DFT results

Crystal, Symmetry, System, Method, Quadrupole coupling eQVzz/h of ¹¹⁵In [MHz], Net spin on the atom (in its Voronoi cell) [electrons]
bixbyite In2O3, Ia-3, "Hg on In's site, charge 0, spin 1/2, on the In site with 6 O at a mean 2.19 Å, about C2 symmetry, nucleus: In with 6 O at 2.13 to 2.23 Å, 2.21 Å from the atom with the most spin, mean of 2 alike", PBEsol on HSE06 geometries, 113, 0.000